DFT results

r²SCAN, for its lowest face predicts that CsSc15Zr6B24Sb6N6 (space group P-62m) has a surface energy of 0.26 J m⁻² and an electron work function of 0.78 eV.

r²SCAN, for its lowest face predicts that MgNb2CO2 (space group P-3m1) has a surface energy of 1.28 J m⁻² and an electron work function of 2.69 eV.

r²SCAN, for its lowest face predicts that anti-CdI2-type tantalum hemicarbide has a surface energy of 2.68 J m⁻² and an electron work function of 4.46 eV.

r²SCAN, for its lowest face gives Sc8Hf2N9 (space group R-3m) a surface energy of 1.41 J m⁻² and an electron work function of 3.04 eV.

r²SCAN, for its lowest face predicts that CsMg2(BF4)5 (space group P-1) has a surface energy of 0.06 J m⁻² and a surface ionization energy of 8.99 eV.

r²SCAN, for its lowest face gives the cesium lanthanum nickel germanide CsLa5Ni12Ge12 (space group P2/c) a surface energy of 0.39 J m⁻² and an electron work function of 0.92 eV.

r²SCAN, for its lowest face predicts that CsCl-type ruthenium monosilicide (space group Pm-3m) has a surface energy of 1.68 J m⁻² and an electron work function of 4.97 eV.

r²SCAN+rVV10, for its lowest face gives Hf6Ge7Se7 (space group I4/mmm) a surface energy of 0.37 J m⁻² and an electron work function of 4.53 eV.

r²SCAN, for its lowest face gives GaB6 (space group C2/m) a surface energy of 0.63 J m⁻² and an electron work function of 4.60 eV.

PBEsol, for its lowest face gives ordered Ta2W9Sb0.5P0.5 (space group P4mm) a surface energy of 0.40 J m⁻² and an electron work function of 4.65 eV.

r²SCAN, for its lowest face predicts that Li2Co12Ni7 intermetallic (space group P3m1) has a surface energy of 0.72 J m⁻² and an electron work function of 3.23 eV.

r²SCAN, for its lowest face predicts that ScZr2Pd2 (space group I4/mmm) has a surface energy of 1.47 J m⁻² and an electron work function of 3.78 eV.

r²SCAN+rVV10, for its lowest face predicts that PbSi2O6 (space group P-31m) has a surface energy of 1.56 J m⁻² and a surface ionization energy of 7.48 eV.

r²SCAN+rVV10, for its lowest face predicts that KLaCo3Ge3 (space group P4/nmm) has a surface energy of 0.13 J m⁻² and an electron work function of 2.21 eV.

r²SCAN, for its lowest face gives the lithium tantalum oxide LiTaO2 (space group P6_3/mmc) a surface energy of 1.16 J m⁻² and a surface ionization energy of 1.63 eV.

r²SCAN+rVV10, for its lowest face predicts that Cs4RbTh10Ga24 (space group Pmm2) has a surface energy of 0.13 J m⁻².

r²SCAN, for its lowest face predicts that the yttrium hafnium nitride Y2HfN3 (space group P-3m1) has a surface energy of 1.30 J m⁻² and an electron work function of 1.62 eV.

r²SCAN, for its lowest face gives ordered Ba0.5Ca0.5La3Sc2Mg2Ge4H3 (space group P4mm) a surface energy of 0.33 J m⁻² and an electron work function of 2.04 eV.

r²SCAN, for its lowest face predicts that SrIr4Ga3Bi intermetallic (space group P4/nmm) has a surface energy of 0.30 J m⁻² and an electron work function of 2.27 eV.

r²SCAN+rVV10, for its lowest face gives TiNF (space group P4/mmm) a surface energy of 0.76 J m⁻² and an electron work function of 7.77 eV.

r²SCAN+rVV10, for its lowest face gives the barium niobium telluride BaNb3Te3 (space group P6_3/m) a surface energy of 0.27 J m⁻² and an electron work function of 3.57 eV.

PBEsol, for its lowest face predicts that Hf5Ge2B8 (space group P-6m2) has a surface energy of 1.37 J m⁻² and an electron work function of 5.26 eV.

r²SCAN, for its lowest face gives SiO2 (space group Ia-3d) a surface energy of 0.72 J m⁻² and a surface ionization energy of 8.55 eV.

PBEsol, for its lowest face gives the tantalum tungsten arsenide Ta2W9As (space group P4/nmm) a surface energy of 0.52 J m⁻² and an electron work function of 4.42 eV.